Task: estimate the r2SCAN ΔSCF result for a Ga atom (with a share of the trapped electrons; neighbours O at 1.94, 1.94, 1.96 and 2.10 Å; nearest metal Ga at 2.40 Å; 1.88 Å from the defect) at an O vacancy holding one H (charge -1; as H on metal; the missing O was bonded to 3 Ga; nearest metals Ga at 1.6 Å, Ga at 1.9 Å, Ga at 2.1 Å, Ga at 3.2 Å and Ga at 3.4 Å) in amorphous Ga2O3 (remark: not checked against measurements; a learned potential made the glass; metals trap two of the electrons; without the cell's charged background, about 0.2 eV higher per unit of positive charge).
Answer: core-level Ga 2p binding-energy shift (relative to its element's mean in the defect-free film) -0.24 eV

Q: What does HSE06 ΔSCF on r2SCAN geometries give for a Ga atom (neighbours O at 1.78, 1.91 and 1.92 Å; H at 1.59 Å; nearest metal Ga at 2.97 Å; 1.59 Å from the defect) at an O vacancy holding one H (charge +1; as H on metal; the missing O was bonded to 4 Ga; nearest metals Ga at 1.9 Å, Ga at 2.2 Å, Ga at 2.3 Å, Ga at 2.5 Å and Ga at 3.3 Å) in amorphous In-Ga-O with In:Ga = 1:5 (remark: not checked against measurements; a learned potential made the glass; without the cell's charged background, about 0.2 eV higher per unit of positive charge)?
A: The core-level Ga 2p binding-energy shift (relative to its element's mean in the defect-free film) is -0.13 eV.

Q: What does r2SCAN ΔSCF give for a Ga atom (with a share of the trapped electrons; neighbours O at 1.83, 1.84 and 1.92 Å; nearest metal In at 2.54 Å; 3.7 Å from the defect) at interstitial H (charge -1; as a hydroxyl; nearest metals Ga at 2.4 Å, Ga at 2.4 Å, Ga at 2.5 Å, In at 2.6 Å and Ga at 3.1 Å) in amorphous In-Ga oxide (In:Ga = 1:2) (remark: not checked against measurements; a learned potential made the glass; metals trap two of the electrons, and in HSE06 such forms are almost never as stable as charge +1; includes a lasting rearrangement of the glass; without the cell's charged background, about 0.2 eV higher per unit of positive charge)?
A: The core-level Ga 2p binding-energy shift (relative to its element's mean in the defect-free film) is -0.62 eV.

Q: What does PBEsol ΔSCF on HSE06 geometries give for a Ga atom (bonded to 1 H at 1.77 Å, 3 N at 1.98 to 2.09 Å and 1 O at 2.04 Å; bonded to the added H; 0.7 Å into the GaN from the interface at the Ga face (0001) of GaN) at interstitial H (charge -1; 0.1 Å into the amorphous Al2O3 from the interface at the Ga face (0001) of GaN) in a stack of Al2O3 on GaN(0001) (remark: atoms' shifts narrowly missed their lab check; one small model of the interface; the glass has partly ordered)?
A: The core-level Ga 2p binding-energy shift (relative to the mean line inside the GaN without the defect) is -0.42 eV, the initial-state part of the Ga 2p shift (relative to the mean line inside the GaN without the defect) is -0.58 eV and the final-state (screening) part of the Ga 2p shift (relative to the mean line inside the GaN without the defect) is 0.16 eV.

Task: estimate the r2SCAN ΔSCF result for a random atom in amorphous multicomponent oxide with In, Ga and Zn cations in a mole ratio of 4:1:1 (undefected) (remark: not checked against measurements; a learned potential made the glass).
Answer: core-level Ga 2p binding-energy shift (relative to its element's mean in the defect-free film, mean over 14 sites) 0.01 eV, core-level Ga 2p binding-energy shift (relative to its element's mean in the defect-free film, lowest of 14 sites) -0.36 eV, core-level Ga 2p binding-energy shift (relative to its element's mean in the defect-free film, highest of 14 sites) 0.34 eV, scatter (1σ) of the core-level Ga 2p binding-energy shift (over 14 sites) 0.19 eV, core-level Ga 2p binding-energy shift (relative to its element's mean in the defect-free film, mean over the 8 sites where it's bonded to 4 O) 0.03 eV and core-level Ga 2p binding-energy shift (relative to its element's mean in the defect-free film, mean over the 5 sites where it's bonded to 5 O) -0.01 eV

Task: estimate the PBEsol ΔSCF on HSE06 geometries result for a Ga atom (bonded to 1 H at 1.84 Å and 4 N at 1.97 to 2.04 Å; bonded to the added H; 4.2 Å into the Al0.25Ga0.75N from the interface at the Ga face (0001) of GaN) at interstitial H (charge -1; 4.8 Å into the Al0.25Ga0.75N from the interface at the Ga face (0001) of GaN) in a stack of coherent epitaxial film of Al0.25Ga0.75N on the (0001) surface of GaN (remark: atoms' shifts narrowly missed their lab check; one small model of the interface; the alloy is an ordered stand-in).
Answer: core-level Ga 2p binding-energy shift (relative to the same atom without the defect) -0.67 eV, initial-state part of the Ga 2p shift (relative to the same atom without the defect) -0.66 eV and final-state (screening) part of the Ga 2p shift (relative to the same atom without the defect) -0.01 eV

Q: What does LAK ΔSCF on r2SCAN geometries give for a Ga atom (with a share of the trapped electrons; neighbours O at 1.94, 1.94, 1.95 and 2.22 Å; nearest metal Ga at 2.42 Å; 1.72 Å from the defect) at an O vacancy (charge 0; the missing O was bonded to 3 Ga; nearest metals Ga at 1.2 Å, Ga at 1.7 Å, Ga at 3.0 Å, Zn at 3.1 Å and Ga at 3.5 Å) in amorphous multicomponent oxide with In, Ga and Zn cations in a mole ratio of 1:4:1 (remark: not checked against measurements; a learned potential made the glass)?
A: The core-level Ga 2p binding-energy shift (relative to its element's mean in the defect-free film) is -0.67 eV.

Task: estimate the PBEsol ΔSCF on HSE06 geometries result for a Ga atom (bonded to 5 O at 1.88 to 2.02 Å; bonded to the added O; 0.3 Å into the amorphous InGaZn4O7 from the interface) at interstitial O (charge -2; 0.6 Å into the amorphous Al2O3 from the interface) in a stack of amorphous InGaZn4O7 capped with amorphous Al2O3 (remark: atoms' shifts narrowly missed their lab check; one small model of the interface; includes a wider rearrangement of the stack).
Answer: core-level Ga 2p binding-energy shift (relative to the mean line inside the amorphous InGaZn4O7 without the defect) -0.61 eV, initial-state part of the Ga 2p shift (relative to the mean line inside the amorphous InGaZn4O7 without the defect) -0.82 eV and final-state (screening) part of the Ga 2p shift (relative to the mean line inside the amorphous InGaZn4O7 without the defect) 0.21 eV

Q: What does r2SCAN ΔSCF give for Ga(Ti)–Ga(Ti) in rutile (titania) (charge -2, atom: Ga with 6 O at 1.95 to 1.99 Å, part of the defect) (remark: such values missed their lab check, which had only other elements)?
A: The core-level Ga 2p binding-energy shift (relative to Ga on Ti's site at charge -1) is -0.05 eV, the initial-state part of the Ga 2p shift (relative to Ga on Ti's site at charge -1) is -0.05 eV and the final-state (screening) part of the Ga 2p shift (relative to Ga on Ti's site at charge -1) is 0.00 eV.

Q: What does HSE06 ΔSCF on r2SCAN geometries give for a Ga atom (neighbours O at 1.82, 1.82, 1.83 and 1.84 Å; nearest metal Ga at 2.81 Å; 2.44 Å from the defect) at interstitial H (charge +1; as a hydroxyl; nearest metals Ga at 2.4 Å, Zn at 2.6 Å, Ga at 2.7 Å, Ga at 2.9 Å and Zn at 3.0 Å) in amorphous In-Ga-Zn oxide (In:Ga:Zn = 1:3:2) (remark: not checked against measurements; a learned potential made the glass; without the cell's charged background, about 0.2 eV higher per unit of positive charge)?
A: The core-level Ga 2p binding-energy shift (relative to its element's mean in the defect-free film) is 0.50 eV.

Task: estimate the LAK ΔSCF on r2SCAN geometries result for a metal with a share of the trapped electrons at an O vacancy (charge 0) in amorphous multicomponent oxide with In, Ga and Zn cations in a mole ratio of 2:3:1 (remark: not checked against measurements; a learned potential made the glass; some sites include a lasting rearrangement of the glass).
Answer: core-level Ga 2p binding-energy shift (relative to its element's mean in the defect-free film, mean over 32 sites where that is Ga) -0.39 eV, core-level Ga 2p binding-energy shift (relative to its element's mean in the defect-free film, lowest of 32 sites where that is Ga) -1.12 eV, core-level Ga 2p binding-energy shift (relative to its element's mean in the defect-free film, highest of 32 sites where that is Ga) 0.12 eV, scatter (1σ) of the core-level Ga 2p binding-energy shift (over 32 sites where that is Ga) 0.31 eV, core-level Ga 2p binding-energy shift (relative to its element's mean in the defect-free film, mean over the 29 sites where it's bonded to 3 O) -0.38 eV and core-level Ga 2p binding-energy shift (relative to its element's mean in the defect-free film, mean over the 3 sites where it's bonded to 4 O) -0.50 eV

Q: What does HSE06 ΔSCF give for a Ga atom (bonded to 3 N at 1.96 to 1.97 Å and 1 Ga at 2.85 Å; 1.9 Å from the defect's centre; 3.7 Å into the GaN from the interface) at an N vacancy (charge 0; spin moment 1 μB; 4.4 Å into the GaN from the interface) in a stack of SiO2 on GaN(1-100) (remark: atoms' shifts narrowly missed their lab check; one small model of the interface; the mean of any spin-split line)?
A: The core-level Ga 2p binding-energy shift (relative to the same atom without the defect) is -0.23 eV.